InAl3As4 [No. 215], boron on the arsenic site, alloy with an ordered atomic arrangement | DD-RSH-CAM | nearest-neighbour B–Al distance, charge state 0: 2.16 angstrom | off-centre displacement of the B atom at charge 0: 0.24 angstrom | nearest-neighbour B–Al distance, charge state -1: 2.13 angstrom | off-centre displacement of the B atom at charge -1: 0.10 angstrom | nearest-neighbour B–Al distance, charge state -2: 2.09 angstrom | off-centre displacement of the B atom at charge -2: 0.03 angstrom